DFT results

compound  symmetry  case  theory  remark  result  lab value
tetragonal SrSc2O2  I4/mmm, #139  -  r²SCAN  -  volume per atom 21.5 Å3/atom  -
monoclinic In2MoO5  C2/c, #15  -  r²SCAN+U  -  volume per atom 12.7 Å3/atom  -
triclinic YAuRu2O6  P-1, #2  -  r²SCAN  -  E_f -1.60 eV per atom  -
monoclinic CaZr5C3  P2_1/m, #11  -  r²SCAN  -  E_f -0.67 eV per atom  -
LaYCo2Ni6B2  P6/mmm  -  r²SCAN  -  theoretical density 7.89 g/cm^3; formation energy with respect to competing phases 55 meV/atom; atomisation energy per atom 5.15 eV per atom; total density of states (TDOS) at EF 0.68 per eV per atom  -
monoclinic Tl2Ba2GeSe5  P2_1, #4  -  r²SCAN  -  volume per atom 32.2 Å3/atom  -
orthorhombic Hg2Te  Cmcm, #63  -  r²SCAN+rVV10  -  volume per atom 30.4 Å3/atom  -
monoclinic La3Y2Si5  C2/m, #12  -  PET-OMat, harmonic, on a structure that the potential relaxed and DFT didn't  -  lowest Γ-point optical phonon frequency from a machine-learned potential (negative if imaginary) 60 cm-1; MLIP highest zone-center phonon frequency without the non-analytical correction 330 cm-1; minimum phonon frequency over cell-doubling q-points with a machine-learned interatomic potential (negative values denote imaginary frequencies) 31 cm-1; imaginary soft-mode frequency from an ML potential (most negative value, 0 if none) 0 cm-1; highest phonon frequency from a machine-learned interatomic potential 334 cm-1; average phonon frequency from a machine-learning interatomic potential 178 cm-1  -
Ni2WO6  C2/c  -  r²SCAN+U  the magnetic order is undecided  magnetic moment 0.00 Bohr magnetons per atom  -
monoclinic Sr2In3N2  P2_1/m, #11  -  r²SCAN  -  E_f -0.45 eV per atom  -
AlPO4  Cc  -  r²SCAN  -  bulk modulus 36 GPa  AlPO4 (α-quartz type, P3121): bulk modulus 29.3 GPa (298 K, adiabatic, Hill average from single-crystal constants, ultrasonic pulse)
triclinic K2NiC25N(PF6)F4  P1, #1  -  r²SCAN+rVV10  -  E_f -0.92 eV per atom  -
rhombohedral Ni2MnGeO6  R-3, #148  -  r²SCAN+U  -  magnetic moment 0.10 Bohr magnetons per atom  -
NaSbO3  Fd-3m  -  r²SCAN  -  theoretical density 4.74 g/cm^3; formation energy with respect to competing phases 40 meV/atom; atomisation energy per atom 4.18 eV per atom  NaSbO3 (R-3): density 4.8 g/cm³ (powder, commercial grade, about 95% pure)
hexagonal NaFe3Pt2O9  P6_3/mcm, #193  -  r²SCAN+U  -  theoretical density 7.23 g/cm^3; formation energy with respect to competing phases 46 meV/atom  -
tetragonal AuInMoS4  P-4m2, #115  -  r²SCAN+rVV10  -  magnetic moment 0.00 Bohr magnetons per atom  -
orthorhombic FeO(OH) (iron oxyhydroxide)  Pmc2_1, #26  -  r²SCAN+U+rVV10  -  magnetic moment 0.00 Bohr magnetons per atom  -
monoclinic Sc2Mn3Si  C2, #5  -  r²SCAN  -  elastic shear modulus 66 GPa; Young's modulus (Y) 153 GPa  -
monoclinic TaNbOs8  C2, #5  -  r²SCAN  -  E_f -0.13 eV per atom  -
monoclinic MnGa  P2_1, #4  -  r²SCAN  -  maximum local magnetic moment 3.52 μ_B; magnetisation μ0M 0.00 T; abs((N_↑ − N_↓)/(N_↑ + N_↓)) at EF 0.00 %; min(E_non-FM) − EFM -39.4 meV per magnetic atom  MnGa (L1_0, P4/mmm): saturation magnetisation 0.78 T
triclinic Mo2Te3  P-1, #2  -  r²SCAN+rVV10  -  magnetic moment 0.00 Bohr magnetons per atom  -
tetragonal Ir2OsO6  P4_2/mnm, #136  -  r²SCAN  -  E_f -1.01 eV per atom  -
monoclinic Cu4O3(O2)  C2/c, #15  -  r²SCANh  -  r2SCANh band gap 2.00 eV; ΔEg (smallest vertical gap minus band gap, r²SCANh) 0.11 eV  -
orthorhombic Nb12MoSn3  Pmmm, #47  -  r²SCAN  -  bulk modulus 177 GPa  -
Ca3Ti3Cu4  P63/m  -  r²SCAN  -  E_f 0.20 eV per atom  -
MgNiAl4  Pmma  -  the learned potential PET-OMATPES, at its own relaxed structure and not DFT's  -  MLIP-relaxed volume 16.07 Å3/atom; ML-potential energy of formation for structures optimised with the same potential -0.280 eV per atom; MLIP energy above competing phases (MLIP-relaxed structures) -4 meV/atom  -
hexagonal RbCeHgO3  P-62m, #189  -  r²SCAN  -  theoretical density 6.80 g/cm^3; formation energy with respect to competing phases 296 meV/atom; atomisation energy per atom 4.33 eV per atom; total density of states (TDOS) at EF 0.26 per eV per atom  -
tetragonal CaGeBi2  I-42d, #122  -  r²SCAN+rVV10  -  volume per atom 33.3 Å3/atom  -
monoclinic Cr2(OH)3Cl3  Cm, #8  -  r²SCAN+U  -  theoretical minimum direct band gap 2.59 eV  -
cubic FeNi2Zn  Fm-3m, #225  double counting: fixed, bands: r2scan, kelvin: 600  r²SCAN+DMFT at 600 K with a fixed double counting, paramagnetic  -  gap in the paramagnetic DMFT spectral function 0.0 eV; maximum single-axis long-lived local moment of the paramagnetic phase from DMFT 2.44 μ_B; largest single-axis instantaneous local moment from dynamical mean-field theory 2.66 μ_B  -
HfMoCl8  P2  -  r²SCAN+U+rVV10  -  theoretical density 3.56 g/cm^3; formation energy with respect to competing phases 9 meV/atom  -
Sr3MgAs6O18I2  R3  -  r²SCAN+rVV10  -  bulk modulus 59 GPa  -